Calculations on a Hf-for-Ti substitution (Hf(Ti)) in TiRuAl5 (P4/mmm) (1-in-4 replacement) with MACE-MPA-0 (machine-learned potential) yield a substitution energy E_sub of 0.0 eV.

With DFT (PBEsol), we obtain for Mn5Al (Cmmm) a magnetic moment of 0.6 μ_B/atom.

Calculations on the SrAg2Zn(11-20) surface (R-3m) (4.5-Å-thick slab) with PET-OMat-S (machine-learned potential) yield a surface formation energy of 0.6 J m⁻².

Calculations on a vanadium-for-Ti substitution (next to 8 Al, 1 Ta and 3 Ti) in Ti5TaAl6 (Cmmm) (1-in-15 replacement) with r2SCAN meta-GGA yield a density of states within about 0.4 eV of the Fermi energy of 0.695 states/eV per atom.

Calculations on a 2D form of In2Ga2SSe3 (Pm) (2 ML) with r2SCAN+D3(BJ) yield an energy of cleavage of 0.3 J m⁻².

Calculations on the Ca2Zn2SiGe(11-20) surface (P-6m2) (8.4-Å-thick slab) with DFT (PBEsol) yield an ionization energy of 3.6 eV.

Calculations on Na2Li4W3O12 (P-1) with DFT (PBEsol) yield a cell volume per atom of 15 A^3/atom.

Calculations on a Sc-for-Lu substitution (Sc(Lu)) in LuCuIn (P31m) (1-in-9 replacement) with DFT (PBEsol) yield a substitution energy E_sub of 0.1 eV.

With WC, we obtain for the CaAl2Se4(100) surface (I422) (3.7-Å-thick slab) an ionization energy of 5.9 eV.

With AM05, we obtain for the (11-20) surface of GaBN2 (P3m1) (7.2 Å film) an ionization energy of 5.1 eV.

With PET-OMat-S (machine-learned potential), we obtain for Al substituting for Cd in CsMg2Cd2As3 (Pmmm) (1 in 8) a substitution energy E_sub of -0.2 eV.

With r2SCAN meta-GGA, we obtain for La8SbAs4S3 (R-3m) a density of 5.842 g/cm³, a mean nearest-neighbour distance of 3.044 angstrom, a lattice parameter a of 8.686 angstrom, a lattice parameter c of 21.26 angstrom, an average nearest-neighbor distance around As (CN = 6) of 3.053 angstrom and an average nearest-neighbor distance around Sb (CN = 6) of 3.135 angstrom.

With DFT (PBEsol), we obtain for K3HWOS4 (Pmn21) a calculated max. energy gap near EF of 2.286 eV and a calculated highest occupied to lowest unoccupied eigenvalue gap of 2.286 eV.

With DFT (PBEsol), we obtain for UPt4B (P6/mmm) a density of states within about 0.4 eV of the Fermi energy of 1.428 states/eV per atom, a near-EF spin polarization of 75.04 % and a largest local spin magnetic moment μ_spin of 2.056 μB.

Calculations on a Br-for-Cl substitution (Br(Cl)) (1-fold site) in K2NbCl6 (P4/mnc) (1-in-24 replacement) with r2SCAN meta-GGA yield a lattice parameter a of 6.917 angstrom, a lattice parameter c of 10.31 angstrom, a mean distance between the dopant and the closest atom of 2.584 angstrom and an atomic volume change ΔΩ/Ω0 of 0.863 %.

With r2SCAN+rVV10, we obtain for Sr substituting for Cs in Cs2KNiF6 (Fm-3m) (1 in 8) (remark: doubtful) a density of states within about 0.4 eV of the Fermi energy of 0.117 states/eV per atom, a near-EF spin polarization of -44.29 %, a net magnetic moment of the simulation cell (spin only) of 7 μB and a largest local spin magnetic moment μ_spin of 2.017 μB.